Calculated properties

When Sn at the vanadium position (Sn_V) in vanadium mononitride (P6̄m2) is calculated with PBEsol on r²SCAN geometries (remark: not checked against measurements), the heat of solution of tin (references: bulk Sn and bulk V) is 6.76 eV. We ran RPBE on r²SCAN geometries on La at the Si position (La_Si) in rhodium silicide (Pnma) (rich limits from the elemental reference phases or the onset of spontaneous vacancy formation, neglecting secondary compound phases) (remark: not checked against measurements; may not be converged with the cell's size) and found that its dissolution energy of La from bulk La (Rh-rich) is 1.23 eV and its dissolution energy of La from bulk La (Si-rich) is 2.81 eV. When Au at the P position (Au_P) in molybdenum phosphide (P6̄m2) (rich limits from the elemental reference phases or the onset of spontaneous vacancy formation, neglecting secondary compound phases) is calculated with optB86b-vdW on r²SCAN geometries (remark: not checked against measurements), the dissolution energy of Au from bulk Au (Mo-rich) is 2.05 eV and the dissolution energy of Au from bulk Au (P-rich) is 3.42 eV. When interstitial O in RuTi (Pm-3m) (most stable site, O next to 2 Ru and 4 Ti, O taken from H2O with release of H2) is calculated with RPBE on rescaled r²SCAN geometries (remark: not checked against measurements), the heat of solution without zero-point correction is 1.36 eV and the impurity solution energy after r2SCAN zero-point correction is 1.15 eV. When the S interstitial (Sᵢ) in platinum (Fm3̄m) (lowest-energy site, S coordinated by 4 Pt, relative to gas-phase S₂) is calculated with DFT-r2SCAN (remark: not checked against measurements; run without spin, though r2SCAN would give the crystal moments; the small cell strains the interstitial, raising its energy), the heat of solution without zero-point correction is 1.83 eV and the solution energy E_sol including zero-point energy is 1.90 eV. When Bi at the Si position (Bi_Si) in dinickel silicide (Pnma) is calculated with optB86b-vdW on r²SCAN geometries (remark: not checked against measurements), the heat of solution of bismuth (references: bulk Bi and bulk Si) is 3.53 eV. When La on W's site in WC (P-6m2) is calculated with PBEsol on r²SCAN geometries (remark: not checked against measurements; may not be converged with the cell's size), the heat of solution of lanthanum (references: bulk La and bulk W) is 6.83 eV. When Pt at the Ti position (Pt_Ti) in titanium diboride (P6/mmm) is calculated with RPBE on r²SCAN geometries (remark: not checked against measurements; may not be converged with the cell's size), the heat of solution of platinum (references: bulk Pt and bulk Ti) is 5.66 eV. When the V_Si–N complex in cobalt monosilicide (P2₁3) (N neighboring 3 Co, incl. Si vacancy formation, μ_N from N₂(g), μ_Si from pure Si) is calculated with DFT-r2SCAN (remark: not checked against measurements), the heat of solution without zero-point correction is 3.95 eV and the solution energy E_sol including zero-point energy is 3.96 eV. We ran r²SCAN+rVV10 on rescaled r²SCAN geometries on the V_C–F complex in hafnium monocarbide (Fm3̄m) (F neighboring 6 Hf, incl. C vacancy formation, μ_F from F₂(g), μ_C from pure C) (remark: not checked against measurements) and found that its heat of solution without zero-point correction is -3.41 eV and its impurity solution energy after r2SCAN zero-point correction is -3.39 eV. When the Rh interstitial (Rhᵢ) in tantalum hemicarbide (P3̄m1) is calculated with RPBE on r²SCAN geometries (remark: not checked against measurements), the dissolution energy of Rh, referenced to bulk Rh is 4.93 eV. We ran PBEsol on r²SCAN geometries on Au at the O position (Au_O) in iridium dioxide (P4₂/mnm) (remark: not checked against measurements) and found that its dissolution energy of Au with bulk Au and O₂ as reference states is 7.19 eV. We ran RPBE on r²SCAN geometries on the Pd interstitial (Pdᵢ) in niobium monocarbide (Fm3̄m) (remark: not checked against measurements; the ideal crystal is unstable in this method; it pushes an atom of C off its site) and found that its dissolution energy of Pd, referenced to bulk Pd is 6.78 eV. We ran DFT-r2SCAN on carbon trapped by the vanadium vacancy in vanadium disilicide (P6₂22) (C coordination: 4 Si + 1 V, vacancy E_f included, C ref.: CH₄ with H₂ evolved, V ref.: pure element) (remark: not checked against measurements) and found that its heat of solution without zero-point correction is 6.47 eV and its solution energy E_sol including zero-point energy is 5.91 eV. We ran DFT-r2SCAN on Au at the Ta position (Au_Ta) in tantalum mononitride (P6̄m2) (rich limits from the elemental reference phases or the onset of spontaneous vacancy formation, neglecting secondary compound phases) (remark: not checked against measurements) and found that its dissolution energy of Au from bulk Au (Ta-rich) is 5.97 eV and its dissolution energy of Au from bulk Au (N-rich) is 3.32 eV. When an extra Pt atom in OSG (SiCOH) in which one quarter of the bridges are CH₂ (charge state q = +2, electron chemical potential at midgap, average over the cells' most stable sites) is calculated with DD-PBE0 on r²SCAN geometries (remark: not checked against measurements; the glass is a bond-switching model), the dissolution energy with respect to a free Pt atom is 1.67 eV. We ran optB86b-vdW on r²SCAN geometries on Ca at the Si position (Ca_Si) in iridium monosilicide (Pnma) (remark: not checked against measurements; may not be converged with the cell's size) and found that its heat of solution of calcium (references: bulk Ca and bulk Si) is 2.42 eV. When an extra Nb atom in amorphous Ir45Ta55 (relaxed from the largest voids, mean over sites) is calculated with DFT-r2SCAN (remark: not checked against measurements; a learned potential made the glass), the dissolution energy relative to bulk Nb is 0.48 eV and the solution energy at the easiest hop's saddle against bulk Nb is 2.39 eV. We ran optB86b-vdW on r²SCAN geometries on La at the Si position (La_Si) in zirconium disilicide (Cmcm) (lowest-energy inequivalent site, rich limits bounded by the elemental phases or spontaneous vacancy formation, competing compounds not considered) (remark: not checked against measurements) and found that its dissolution energy of La from bulk La (Zr-rich) is 2.34 eV and its dissolution energy of La from bulk La (Si-rich) is 3.35 eV. We ran DFT-r2SCAN on an additional yttrium atom in the amorphous Ti₃₅Al₁₅N₅₀ matrix (geometry-optimized from the largest cavities, site average) (remark: not checked against measurements; a learned potential made the glass; the glass settled further at some sites) and found that its dissolution energy relative to bulk Y is -1.20 eV. When a Mg substitutional (Mg_Os) in osmium (P6₃/mmc) is calculated with PBEsol on r²SCAN geometries (remark: not checked against measurements), the dissolution energy of Mg, referenced to bulk Mg is 1.25 eV. When an additional niobium atom in the amorphous W₆₄B₂₀N₁₆ matrix (geometry-optimized from the largest cavities, site average) is calculated with PBEsol on r²SCAN geometries (remark: not checked against measurements; a learned potential made the glass), the dissolution energy relative to bulk Nb is -0.19 eV. When Mn at the Pt position (Mn_Pt) in platinum dialuminide (Fm3̄m) is calculated with RPBE on r²SCAN geometries (remark: not checked against measurements), the heat of solution of manganese (references: bulk Mn and bulk Pt) is 3.12 eV. When Mg on Al's site in Ti2AlC (P63/mmc) is calculated with optB86b-vdW on r²SCAN geometries (remark: not checked against measurements), the heat of solution of magnesium (references: bulk Mg and bulk Al) is 1.24 eV. When interstitial In in Mo3Si (Pm-3n) is calculated with optB86b-vdW on r²SCAN geometries (remark: not checked against measurements; it pushes an atom of Si off its site), the dissolution energy of In, referenced to bulk In is 7.60 eV. When the Mo interstitial (Moᵢ) in N₃Ta₄ (I4/mmm) (rock-salt (B1) derivative with ordered vacancies) is calculated with optB86b-vdW on r²SCAN geometries (remark: not checked against measurements), the dissolution energy of Mo, referenced to bulk Mo is 8.00 eV. We ran DFT-r2SCAN on vanadium at the Ru position in ruthenium monosilicide (Pm3̄m) (remark: not checked against measurements; the lone guest isn't fully relaxed) and found that its heat of solution of vanadium (references: bulk V and bulk Ru) is 1.02 eV. When an additional iron atom in the amorphous HfO₂ matrix (charge state q = +1, electron chemical potential at midgap, average over the cells' most stable sites) is calculated with r²SCAN+rVV10 on r²SCAN geometries (remark: not checked against measurements; a learned potential made the glass; the glass settled further in some cells), the dissolution energy relative to bulk Fe is 0.98 eV and the dissolution energy with respect to a free Fe atom is -3.91 eV. We ran HSE06 on r²SCAN geometries on an additional indium atom in the amorphous La₂Si₂O₇ matrix (charge state q = +3, electron chemical potential at midgap, average over the cells' most stable sites) (remark: not checked against measurements; a learned potential made the glass) and found that its dissolution energy with respect to a free In atom is -1.36 eV. When an extra Rh atom in amorphous SiOₓ with x = 1.75 (charge +3, Fermi level at mid-gap, mean over cells' lowest sites) is calculated with r²SCAN+rVV10 on r²SCAN geometries (remark: not checked against measurements; the glass is a bond-switching model; charge or spin leaves the guest in some cells; an electronic state is unsure), the dissolution energy relative to bulk Rh is 9.38 eV and the dissolution energy with respect to a free Rh atom is 3.59 eV. When Cd at the Al position (Cd_Al) in Al₃Ni₂ (P3̄m1) (energetically preferred site among the inequivalent ones) is calculated with RPBE on r²SCAN geometries (remark: not checked against measurements), the heat of solution of cadmium (references: bulk Cd and bulk Al) is 1.46 eV. We ran r²SCAN+rVV10 on rescaled r²SCAN geometries on the P interstitial (Pᵢ) in zirconium mononitride (Fm3̄m) (ground-state configuration, P kicks out N and occupies its site, 1 N neighbours, host N off lattice sites, P supplied by PH₃ with H₂ evolved) (remark: not checked against measurements) and found that its heat of solution without zero-point correction is 5.59 eV and its impurity solution energy after r2SCAN zero-point correction is 5.44 eV.